Ag3O2F2 (space group C2/m, no. 12) by r²SCAN → principal component of the electric field gradient at the oxygen site 23.3 ×10²¹ V/m², EFG asymmetry (O) 0.10, absolute value of the nuclear quadrupole coupling constant of oxygen 14.4 MHz, highest zero-field quadrupole resonance frequency of the O nuclei 4.31 MHz, principal component of the electric field gradient at the fluorine site -4.78 ×10²¹ V/m², EFG asymmetry (F) 0.02
AuLiO2 (space group I4122, no. 98) by r²SCAN → principal component of the electric field gradient at the lithium site 0.38 ×10²¹ V/m², EFG asymmetry (Li) 0.05, absolute value of the nuclear quadrupole coupling constant of lithium 0.366 MHz, highest zero-field quadrupole resonance frequency of the Li nuclei 0.183 MHz, principal component of the electric field gradient at the oxygen site -14.5 ×10²¹ V/m², EFG asymmetry (O) 0.75
K5TeO6 (space group C2/m, no. 12) by r²SCAN → principal component of the electric field gradient at the tellurium site -0.59 ×10²¹ V/m², EFG asymmetry (Te) 0.50
SnN2S2 (space group C2/m, no. 12) by r2SCAN+rVV10 → principal component of the electric field gradient at the tin site 0.85 ×10²¹ V/m², EFG asymmetry (Sn) 0.05, principal component of the electric field gradient at the nitrogen site -11.5 ×10²¹ V/m², EFG asymmetry (N) 0.01, absolute value of the nuclear quadrupole coupling constant of nitrogen 5.66 MHz, highest zero-field quadrupole resonance frequency of the N nuclei 4.25 MHz